When the gas-phase dissociation ZrCpMe2 → ZrCpMe + CH3 is calculated with r2SCAN-D4//ωB97X-D3(BJ) (remark: not checked against measurements), the bond cleavage energy at 0 K is 2.77 eV.

When the gas-phase dissociation PhNMe2 → Ph + NMe2 (parent molecule: N,N-dimethylaniline) is calculated with ωB97M-V//ωB97X-D3(BJ) (remark: not checked against measurements), the bond cleavage energy at 0 K is 4.01 eV.

When the vapor-phase elimination of atomic H from Si(O)H$_2$ to give Si(O)H is calculated with ωB97M-V//ωB97X-D3(BJ) (remark: not checked against measurements), the bond cleavage energy at 0 K is 3.50 eV.

We ran r2SCAN-D4//ωB97X-D3(BJ) on the gas-phase dissociation CF2=CFCH=CH2 → CH2CCFCF2 + H (parent molecule: 1,1,2-trifluoro-1,3-butadiene) (remark: not checked against measurements) and found that its bond cleavage energy at 0 K is 4.21 eV.

We ran PBE0-D3(BJ)//ωB97X-D3(BJ) on the gas-phase dissociation SnCpCl3 → SnCpCl2 + Cl (remark: not checked against measurements) and found that its bond cleavage energy at 0 K is 3.53 eV.

When the vapor-phase elimination of atomic H from SnH$_2$ to give SnH is calculated with r2SCAN-D4//ωB97X-D3(BJ) (remark: not checked against measurements), the bond cleavage energy at 0 K is 2.52 eV.

We ran r2SCAN-D4//ωB97X-D3(BJ) on the gas-phase dissociation RuOCl2 → RuOCl + Cl (remark: not checked against measurements; a ground state's spin is unsure) and found that its bond cleavage energy at 0 K is 3.63 eV.

When the reaction MoBr2(CO)3(g) → MoBr(CO)3(g) + Br(g) is calculated with ωB97M-V//ωB97X-D3(BJ) (remark: not checked against measurements; a ground state's spin is unsure), the bond cleavage energy at 0 K is 2.47 eV.

When the gas-phase dissociation InCl2(SMe) → InCl2 + SMe is calculated with CCSD(T)//ωB97X-D3(BJ) (remark: not checked against measurements), the bond cleavage energy at 0 K is 2.83 eV.

We ran ωB97M-V//ωB97X-D3(BJ) on the gas-phase dissociation SnCl(OMe) → Sn(OMe) + Cl (remark: not checked against measurements) and found that its bond cleavage energy at 0 K is 4.18 eV.

We ran PBE0-D3(BJ)//ωB97X-D3(BJ) on the gas-phase dissociation Zr(NMe2)2(OH)2 → Zr(NMe2)(OH)2 + NMe2 (remark: not checked against measurements) and found that its bond cleavage energy at 0 K is 3.53 eV.

When cleavage of the Ti(NCO)$_3$–NCO bond in gas-phase Ti(NCO)$_4$ is calculated with B2GP-PLYP-D3(BJ)//ωB97X-D3(BJ) (remark: not checked against measurements), the bond cleavage energy at 0 K is 4.38 eV.

When the gas-phase dissociation AlMePh → AlMe + Ph is calculated with r2SCAN-D4//ωB97X-D3(BJ) (remark: not checked against measurements), the bond cleavage energy at 0 K is 2.42 eV.

When the vapor-phase elimination of atomic Cl from AsHCl$_2$ to give AsHCl is calculated with B2GP-PLYP-D3(BJ)//ωB97X-D3(BJ) (remark: not checked against measurements), the bond cleavage energy at 0 K is 3.10 eV.

When the gas-phase dissociation GeMeCl → GeCl + CH3 is calculated with B2GP-PLYP-D3(BJ)//ωB97X-D3(BJ) (remark: not checked against measurements), the bond cleavage energy at 0 K is 2.67 eV.

We ran B2GP-PLYP-D3(BJ)//ωB97X-D3(BJ) on the gas-phase dissociation AlMe(SiMe3) → Al(SiMe3) + CH3 (remark: not checked against measurements) and found that its bond cleavage energy at 0 K is 2.18 eV.

We ran PBE0-D3(BJ)//ωB97X-D3(BJ) on the gas-phase dissociation WFCl → WF + Cl (remark: not checked against measurements; includes a large, rough spin-orbit shift; a ground state's spin is unsure) and found that its bond cleavage energy at 0 K is 4.57 eV.

We ran CCSD(T)//ωB97X-D3(BJ) on the gas-phase dissociation HfCpH2 → HfCpH + H (remark: not checked against measurements; a ground state's spin is unsure; a structure keeps a stray imaginary mode) and found that its bond cleavage energy at 0 K is 3.12 eV.

When cleavage of the AlH–NCO bond in gas-phase AlH(NCO) is calculated with CCSD(T)//ωB97X-D3(BJ) (remark: not checked against measurements), the bond cleavage energy at 0 K is 3.78 eV.

We ran r2SCAN-D4//ωB97X-D3(BJ) on the vapor-phase elimination of atomic Cl from SnCl$_2$(OH$_2$) to give SnCl(OH$_2$) (remark: not checked against measurements) and found that its bond cleavage energy at 0 K is 4.20 eV.

When cleavage of the FeH$_2$–CO bond in gas-phase FeH$_2$(CO) is calculated with ωB97M-V//ωB97X-D3(BJ) (remark: not checked against measurements; a ground state's spin is unsure), the bond cleavage energy at 0 K is 0.36 eV.

We ran r2SCAN-D4//ωB97X-D3(BJ) on the gas-phase dissociation BF3(PMe3) → BF3 + PMe3 (remark: not checked against measurements) and found that its bond cleavage energy at 0 K is 0.77 eV.

When the gas-phase dissociation TeBr(NH2) → TeBr + NH2 is calculated with ωB97M-V//ωB97X-D3(BJ) (remark: not checked against measurements), the bond cleavage energy at 0 K is 2.27 eV.

When the gas-phase dissociation Zr(O)H → ZrH + O is calculated with PBE0-D3(BJ)//ωB97X-D3(BJ) (remark: not checked against measurements; a ground state's spin is unsure), the bond cleavage energy at 0 K is 7.71 eV.

We ran ωB97M-V//ωB97X-D3(BJ) on the gas-phase dissociation BeMe → Be + CH3 (remark: not checked against measurements) and found that its bond cleavage energy at 0 K is 2.10 eV.

When the vapor-phase elimination of atomic H from GeH$_2$(CF$_3$) to give GeH(CF$_3$) is calculated with r2SCAN-D4//ωB97X-D3(BJ) (remark: not checked against measurements), the bond cleavage energy at 0 K is 2.47 eV.

We ran r2SCAN-D4//ωB97X-D3(BJ) on the gas-phase dissociation BH2(NEtMe) → BH2 + NEtMe (remark: not checked against measurements) and found that its bond cleavage energy at 0 K is 5.28 eV.

We ran B2GP-PLYP-D3(BJ)//ωB97X-D3(BJ) on the vapor-phase elimination of atomic Cl from NClBr to give NBr (remark: not checked against measurements) and found that its bond cleavage energy at 0 K is 1.98 eV.

We ran PBE0-D3(BJ)//ωB97X-D3(BJ) on the gas-phase dissociation dmamp → (CH3)2NCH2C(O)CH3 + CH3 (parent molecule: 1-dimethylamino-2-methyl-2-propoxyl radical) (remark: not checked against measurements) and found that its bond cleavage energy at 0 K is 0.34 eV.

We ran PBE0-D3(BJ)//ωB97X-D3(BJ) on the gas-phase dissociation SiCl(NHMe) → Si(NHMe) + Cl (remark: not checked against measurements) and found that its bond cleavage energy at 0 K is 4.46 eV.

When the gas-phase dissociation SbH2(SMe) → SbH(SMe) + H is calculated with r2SCAN-D4//ωB97X-D3(BJ) (remark: not checked against measurements), the bond cleavage energy at 0 K is 2.56 eV.

We ran r2SCAN-D4//ωB97X-D3(BJ) on the vapor-phase elimination of atomic I from SnCl$_2$I$_2$ to give SnCl$_2$I (remark: not checked against measurements) and found that its bond cleavage energy at 0 K is 2.26 eV.